a free-standing (-111) film of 5 cation layers cut from monoclinic (P21/c) Hf0.5Zr0.5O2 (Hf and Zr in alternate planes, with 4 × (O replaced by 2 F) on each face per 44 Å² cell) was studied in r²SCAN+rVV10 (remark: not checked against measurements; the k-mesh can miss a band edge), where its depth of the valence band maximum below the higher of the two surface vacuum levels equals 9.96 eV, its ionization potential (IP) at the face with the lower vacuum level equals 9.91 eV, its EEA on the high-vacuum-level side of the film equals 5.52 eV, its electron affinity χ at the face with the lower vacuum level equals 5.47 eV and its calculated electronic band gap (counting any surface states) equals 4.44 eV. Within one-shot HSE06 on r²SCAN+rVV10 orbitals and geometries, a free-standing (101) film of 3 cation layers cut from tetragonal (P42/nmc) HfO2 (indexed on a 3.6 × 3.6 × 5.2 Å cell, with 4 × (O replaced by 2 F) on each face per 45 Å² cell) (remark: not checked against measurements; it may have no barrier to the lower form; only metastable; the k-mesh can miss a band edge) is found to have an ionisation energy (mean of both faces) of 11.29 eV, an Eea averaged over the two sides of 4.56 eV and a calculated electronic band gap (counting any surface states) of 6.73 eV. a free-standing (101) slab of tetragonal (P42/nmc) ZrO2 with 2 cation layers (Miller indices referred to a 3.6 × 3.6 × 5.2 Å cell, 4 H2O adsorbed per 45 Å² surface cell on each side) was studied in r²SCAN+rVV10 (remark: not checked against measurements; sensitive to the arrangement of H; the k-mesh can miss a band edge), where its ionisation energy (mean of both faces) equals 6.08 eV, its Eea averaged over the two sides equals 1.12 eV and its calculated electronic band gap (counting any surface states) equals 4.95 eV. Within r²SCAN+rVV10, a free-standing (110) film of 7 cation layers cut from rock salt (Fm-3m) MgO (bare) (remark: the same calculation in HSE06 missed its lab check; the k-mesh can miss a band edge) is found to have an ionisation energy from the bulk band edge (mean of both faces) of 5.90 eV. a free-standing α-Al2O3(01-12) slab (corundum, R-3c) with 8 cation layers (planes indexed using lattice constants 4.8, 4.8, 13.0 Å, surface oxygen replaced by NH, 1 on each face of the 24 Å² cell) was studied in r²SCAN+rVV10 (remark: the same calculation in HSE06 missed its lab check; sensitive to the arrangement of H; the k-mesh can miss a band edge), where its ionisation energy from the bulk band edge (mean of both faces) equals 6.95 eV. a free-standing (101) film of 6 cation layers cut from tetragonal (P42/nmc) HfO2 (indexed on a 3.6 × 3.6 × 5.2 Å cell, bare, doped with 1 Ba for Hf and 1 O vacancy per 45 Å² cell, dopants in the second cation layer) was studied in r²SCAN+rVV10 (remark: not checked against measurements; the doped film is only metastable; the k-mesh can miss a band edge), where its vacuum level on the side nearer the dopants minus the valence band edge energy equals 6.57 eV, its ionisation potential of the surface furthest from the dopants equals 7.16 eV, its electron affinity of the surface near the dopants equals 2.24 eV, its electron affinity (EA) at the face farther from the dopants equals 2.83 eV and its calculated electronic band gap (counting any surface states) equals 4.33 eV. Within one-shot HSE06 on r²SCAN+rVV10 orbitals and geometries, a self-supporting (100)-cut sheet of tetragonal anatase (I41/amd) TiO2 made up of 8 layers of cations (pristine surface) (remark: not checked against measurements; the k-mesh can miss a band edge) is found to have an ionisation energy (mean of both faces) of 8.07 eV. Within HSE06 on r²SCAN+rVV10 geometries, a freestanding (100) film of cubic-phase CeO2 (fluorite, space group Fm-3m) with a thickness of 5 cation layers (pristine surface) (remark: not checked against measurements; the k-mesh can miss a band edge) is found to have an ionisation energy (mean of both faces) of 7.87 eV, an Eea averaged over the two sides of 4.69 eV and a calculated electronic band gap (counting any surface states) of 3.18 eV. Within r²SCAN+rVV10, a free-standing (101) film of 6 cation layers cut from rutile (P42/mnm) GeO2 (2×1 cell, with 2 H2O taken up on each face per 46 Å² cell) (remark: not checked against measurements; sensitive to the arrangement of H; the k-mesh can miss a band edge) is found to have an ionisation energy (mean of both faces) of 7.29 eV, an Eea averaged over the two sides of 4.87 eV and a calculated electronic band gap (counting any surface states) of 2.42 eV. a free-standing Hf0.5Zr0.5O2 slab (parent phase: polar orthorhombic Pca21, orientation: (100), cation layers: 6) (polar axis c, Hf and Zr in alternate planes, 1×2 cell, bare, doped with 1 La for Hf and 1 interstitial H per 51 Å² cell, dopants in the middle layers) was studied in one-shot HSE06 on r²SCAN+rVV10 orbitals and geometries (remark: not checked against measurements; the k-mesh can miss a band edge), where its ionisation energy (face with the higher vacuum level before doping) equals 8.30 eV, its ionisation energy (face with the lower vacuum level before doping) equals 8.29 eV, its electron affinity (face with the higher vacuum level before doping) equals 3.02 eV, its electron affinity (face with the lower vacuum level before doping) equals 3.01 eV and its calculated electronic band gap (counting any surface states) equals 5.28 eV.